Simulation summary

Calculations on zinc-blende CdTe (+3% strain along [001], no Poisson relaxation) with GGA-PBEsol yield a strain energy of 4.329 meV per atom and a uniaxial stress (+ tensile, − compressive) of 1.526 GPa.
With QSGW, we obtain for HgTl2PbCl4 [No. 12] a calculated Eg (direct) of 4.375 eV.
Calculations on ScNbIn [I4mm] with PET-OMat-S (machine-learned potential) (remark: without LO-TO splitting) yield a highest optical phonon frequency at Γ of 240 cm-1.
With MS-B86bl, we obtain for CaCu2As2 [No. 139] (remark: doubtful: it includes the strain energy of another functional's geometry) a formation energy from the elements of -0.50 eV atom⁻¹.
Calculations on NbRuSb half-Heusler (-1.2% biaxial strain parallel to (001)) with HSE06 hybrid DFT yield a calculated Eg (direct) of 2.273 eV.
Calculations on half-Heusler TaPtGa with HSE06 hybrid DFT yield a calculated Eg (direct) of 1.642 eV.
With r²SCAN-L, we obtain for ordered Sr0.5Ca0.5S [No. 166] a cell volume per atom of 24.9 Å³/atom.
Calculations on TaNbCN [No. 164] with PET-MAD-S 1.6 (machine-learned potential) yield a formation energy from the elements of -0.71 eV atom⁻¹.
Calculations on rutile SnO2 [No. 136] (+1.5% biaxial strain parallel to (100)) with HISS yield a calculated Eg of 4.20 eV. When unstrained SnO2 (P42/mnm) is measured, the band gap is 3.6 eV (bulk).
Calculations on InAl3Sb2As2 [No. 8] (+1.6% biaxial strain parallel to (010)) with r2SCAN meta-GGA yield a lowest zone-center optical phonon frequency (negative if imaginary) of 44.08 cm-1.
With GGA-PBEsol, we obtain for BaNiAs [No. 187] an incompressibility of 69 GPa.
With GGA-PBEsol, we obtain for Zn2SnSiO6 [No. 146] a calculated Eg of 2.07 eV.